Calculated properties

According to SevenNet-0 (machine-learned potential), C11b molybdenum digermanide (+1.6% [001] uniaxial strain, lateral dimensions fixed) (remark: without LO-TO splitting) has a top optical phonon of 205 cm-1.
At the DFT-PBEsol level, TaCu5Al4 (#123) (using the TaRu5Al4 cell parameters) shows a lowest optical phonon at the zone centre (negative if imaginary) of 67.78 cm⁻¹.
At the DFT-PBEsol level, Sn5Si3 (#215) shows a bulk modulus of 55 GPa.
At the hybrid DFT (HSE06) level, TaNb6Pd (#200) shows a lowest optical phonon at the zone centre (negative if imaginary) of 104.4 cm⁻¹.